Q: What does r2SCAN on r2SCAN+rVV10 geometries give for a surface Ti atom (bonded to 5 O, and to F of the adsorbate; 0.9 Å below the adsorbate-free surface's top heavy atom) beside intact adsorbed octafluorocyclobutane on bare anatase-phase TiO2 (101) substrate (surface concentration Γ = 0.86 nm⁻²)?
A: The Ti Bader charge (ground state) is 2.27 e and the final-state partial charge on Ti from Bader analysis, including the charge of the core hole is 2.08 e.

Task: estimate the DD-r2SCAN result for As on Si's site next to Pt on Si's site in diamond cubic Si (Fd-3m) (in its lowest form at each charge) (remark: the spin is unsure).
Answer: V_rel (q = -1, E_F = VBM) 0.4 Å3, relaxation volume ΔV_rel of the -1 charge state, Fermi energy at the conduction band edge 3.1 Å3, lowest (most negative or least positive) strain derivative of the formation energy among defect orientations, (001) biaxial tension, charge state -1, Fermi level at the valence band maximum -107 meV/%, upper bound over defect orientations of the formation energy change per unit tensile biaxial strain in the (001) plane, charge -1, Fermi level at VBM 49 meV/%, rate of change of the formation energy with uniaxial-stress tensile strain along [110], q = -1, Fermi energy at the valence band edge, lowest value over orientations -65 meV/% and max. dE_f/dε over orientations (uniaxial stress ∥ [110], tensile ε > 0, q = -1, E_F = E_VBM) 77 meV/%

Task: estimate the rev-vdW-DF2//r2SCAN+rVV10 result for the reaction Hf(TMEDA)* + 4 F* → Hf vacancy + HfF4(TMEDA)(g) (TMEDA = tetramethylethylenediamine) at a top Hf atom (originally bonded to 6 F; already out on the surface, 6.3 Å from its lattice site) on fluorinated (-111) facet of m-HfO2 carrying 18.3 F per square nanometre (with surface reconstruction, 1.31 nm² surface cell) (remark: not checked against measurements; the surface has many rebuilt forms, and lower ones may exist; the surface is metastable, as it has a lower form).
Answer: energy change on desorption of the etch product 2.57 eV

Q: What does DD-PBE0 on r2SCAN geometries give for an extra Co atom in organosilicate glass (SiCOH) whose bridges are one-quarter CH2 (averaged over cells with only the lowest-energy site of each counted) (remark: not checked against measurements; the glass is a bond-switching model)?
A: The E(2+/+) - E_VBM is 3.23 eV, the E(+/0) - E_VBM is 4.67 eV and the E(0/-) - E_VBM is 6.43 eV.

Q: What does optB86b-vdW give for a parallel bilayer of CdI2-type ZnBr2 on SnSe2 midway between AbC AbC and AbC BcA stacking (sites lettered from the bottom, anions in capitals, strained to a common lattice) (remark: not checked against measurements; sensitive to the choice of valence shells)?
A: The E − E(AbC AbC) is 17.04 meV per unit cell and the interlayer spacing d (between the facing atomic planes) is 3.311 Å.

Q: What does r2SCAN+rVV10//rev-vdW-DF2 give for dissociation of adsorbed CH2C(C)CH2 into CH2C(C)CH* and H* on Al-terminated ZrAl3(110) (D0₂₃ structure) (remark: not checked against measurements)?
A: The ΔE_rxn (species adsorbed separately) is 0.11 eV.

Q: What does HSE06-D3(BJ)//r2SCAN+rVV10 give for the etch reaction 1/2 Cr2O3(s) + 3 CH3COOH(g) → Cr(CH3COO)3(g) + 1.5 H2O(g) of bulk Cr2O3 (R-3c) (remark: only r2SCAN+rVV10 has a lab check's verdict; the last uptake includes an O atom's return to its site)?
A: The overall reaction energy, normalized per atom removed is 0.59 eV.

Task: estimate the HSE06 on r2SCAN geometries result for an O atom (bonded to 2 In and 2 Zn; 3.30 Å from the defect) at an O vacancy (charge 0; the missing O was bonded to 3 In; nearest metals In at 1.3 Å, In at 1.7 Å, In at 3.4 Å, Zn at 3.5 Å and In at 3.5 Å) in amorphous oxide of In and Zn in the atomic ratio 2:1 (remark: such values missed their lab check; a learned potential made the glass; the structure isn't a minimum in HSE06; it may ionize in a larger cell; includes a lasting rearrangement of the glass).
Answer: C_Q(¹⁷O) -2.42 MHz

Q: What does r2SCAN+rVV10 give for the reaction As-As + HF → As-F + H-As of one molecule with one As-As bond in a-As2Se3 (at a representative 2.52 Å bond whose attacked As binds 2 Se and 1 As and whose leaving As binds 2 Se and 1 As at 93° and 106° to the bond) (remark: this method missed its lab check on reaction energies; a learned potential made the glass)?
A: The Gibbs energy of reaction Δ_rG (25 °C, all partial pressures 1 bar) is 0.94 eV, the Gibbs energy of reaction Δ_rG (400 °C, all partial pressures 1 bar) is 1.46 eV and the Gibbs energy of reaction Δ_rG (900 °C, all partial pressures 1 bar) is 2.12 eV.

Q: What does collision-limit rate theory on ωB97M-V//ωB97X-D3(BJ) give for the gas-phase ligand exchange Co(tmeda)Cl2 + Al(CH3)3 → Co(tmeda)(CH3)Cl + Al(CH3)2Cl (tmeda: tetramethylethylenediamine) (remark: not checked against measurements; no saddle was found, and the real rate may be far lower)?
A: The upper bound on log10(k_∞/cm³ molecule⁻¹ s⁻¹) at 100 °C is -13.0, the upper bound on log10(k_∞/cm³ molecule⁻¹ s⁻¹) at 200 °C is -12.0, the upper bound on log10(k_∞/cm³ molecule⁻¹ s⁻¹) at 300 °C is -11.3 and the upper bound on log10(k_∞/cm³ molecule⁻¹ s⁻¹) at 400 °C is -10.9.

Task: estimate the BEEF-vdW on rev-vdW-DF2 geometries result for an ordered monolayer of the thiol C6H6S (R-SH → RS* + ½ H2, R = phenyl) on clean Ru(0001) (remark: this kind of calculation missed its lab check; at one density or more, a ring has leant over, and binds through its carbons).
Answer: molecular areal density of lowest energy per molecule (candidates 3.17, 3.97 and 4.54) 4.54 molecules/nm²

Task: estimate the r2SCAN+rVV10 result for O2 on GaN(0001) where there are three F to every four outermost Ga atoms (0.95 intact molecules per nm²) (remark: the slab has an unscreened polarization field).
Answer: E_def(surface) 0.08 eV, adsorbate deformation energy 0.00 eV, interaction energy (E_int) of the distorted fragments, adsorbate and surface -0.31 eV, nonlocal correlation contribution to the adsorption energy (dispersion) -0.17 eV, change in zero-point energy upon adsorption 0.03 eV and harmonic wavenumber of the highest-frequency adsorbate mode 1606 cm^-1